Computed values

Compound, System, Functional, Remark, Reaction threshold energy from thermochemistry at 0 K [eV]
the gas-phase dissociative ionization e⁻ + SiF3(StBu) → SiF3 + StBu⁺ (rearranged) + 2 e⁻, -, CCSD(T)//ωB97X-D3(BJ), not checked against measurements, 10.55
gas-phase ion-pair formation e⁻ + CrO2(OH)(OiPr) → CrO2(OH)⁻ + OiPr⁺ (rearranged) + e⁻, -, r2SCAN-D4//ωB97X-D3(BJ), not checked against measurements; the double hybrid and the other functionals disagree, 6.86
dissociative ionization channel ScCl3(thf) + e⁻ → ScCl2(thf)⁺ + Cl + 2 e⁻ in the gas phase, thf: tetrahydrofuran, r2SCAN-D4//ωB97X-D3(BJ), not checked against measurements, 11.06
the gas-phase ion-pair formation e⁻ + BMe2(CH2tBu) → BMe2⁺ + CH2tBu⁻ + e⁻, -, CCSD(T)//ωB97X-D3(BJ), not checked against measurements, 10.17